First-principles data

compound, space group, theory, formation energy from the elements [eV/atom]
Mn2Fe3, Fmmm, PET-OMat-S (machine-learned potential), 0.03